Calculated properties

C14H15ClN2 [P21, No. 4]; r2SCAN+rVV10; hole effective mass along [100]: 3.8 mₑ; m*_h,b: 9.9 mₑ
BaLa2WO7 [P21/c]; r2SCAN meta-GGA; effective hole mass along a direction tilted 11° from the c axis: 5.2 mₑ; m*_h,b: 5.9 mₑ; hole eff. mass (11° from bc-plane normal): 12 mₑ
cesium bromate (CsBrO3) [R3m, No. 160]; r2SCAN meta-GGA; basal-plane hole effective mass: 4.9 mₑ; m_h* (∥ c): 1.6 mₑ
Ba2CePuO6 [P21/c, No. 14]; r2SCAN meta-GGA; hole mass 6° off the ab-plane normal: 6.0 mₑ; m*_h,b: 29 mₑ; hole band mass in a direction inclined at 6° to [100]: 31 mₑ
RbSrBiBr6 [P-31c, No. 163]; r2SCAN+rVV10; basal-plane hole effective mass: 17 mₑ; m_h* (∥ c): 21 mₑ
CaGeSe2 [P21/m]; r2SCAN+rVV10; m*_h,b: 0.14 mₑ; hole effective mass along [100]: 0.40 mₑ; effective mass of holes along c*: 23 mₑ
CsCdRuBr6 [C2, No. 5]; r2SCAN+rVV10; m_h* (∥ c): 5.3 mₑ; m*_h,b: 22 mₑ; m_h* (⊥ bc plane): 43 mₑ
Cs2CoVS4 [Fddd]; r2SCAN+rVV10; hole effective mass along [100]: 0.99 mₑ; m_h* (∥ c): 9.3 mₑ